DFT results

At the r²SCAN level, TaAl3 (I4/mmm) (D022 structure, in biaxial tension in (100), equal strains in the plane, free along its normal) (remark: past the first instability in r2SCAN) shows a lowest normal-mode frequency of a small supercell at biaxial strain ε = 9% (centre-of-mass translations omitted, negative for an unstable mode) of -1.44 THz.
At the r²SCAN level, BAs (F-43m) (in uniaxial strain normal to (110), lateral lattice held) shows a lowest normal-mode frequency of a small supercell at tensile strain ε = 21% (centre-of-mass translations omitted, negative for an unstable mode) of 3.68 THz.
According to r²SCAN, Ru (Fm-3m) (shear plane (110), shear direction [1-10], remaining stresses zero) (remark: past the first instability in r2SCAN) has a lowest phonon frequency on a small supercell's q-grid at shear strain γ = 14% (zone-center acoustic modes omitted, negative for an unstable mode) of -2.62 THz and a lowest phonon frequency on a small supercell's q-grid at shear strain γ = 24.5% (zone-center acoustic modes omitted, negative for an unstable mode) of -5.62 THz.
According to GGA-PBEsol, Ni3Al (Pm-3m) (L12 structure, in shear on (111) along [11-2], other stresses relaxed) has a lowest phonon frequency on a small supercell's q-grid at shear strain γ = 7% (zone-center acoustic modes omitted, negative for an unstable mode) of 2.98 THz and a lowest phonon frequency on a small supercell's q-grid at shear strain γ = 10.5% (zone-center acoustic modes omitted, negative for an unstable mode) of 2.01 THz.
According to r²SCAN, Ni2Si (Pnma) (Co2Si-type structure, axes b < a < c, in shear on (010) along [100], other stresses relaxed) has a lowest zone-center optical phonon frequency at 12.2% shear strain (negative if imaginary) of 2.53 THz.
At the r²SCAN level, Ge3 N4 (P63/m) (structure type β-Si3N4, shear loading on (0001) parallel to [-12-10], other σij = 0) shows a lowest zone-center optical phonon frequency at 24.5% shear strain (negative if imaginary) of 2.71 THz.
At the r²SCAN level, O1 Zn1 (P63mc) (WZ, [10-10] compression, other σij = 0) shows a min. phonon freq. (14% compressive strain, small-supercell q-points, excl. Γ acoustic modes, imaginary if < 0) of 1.75 THz.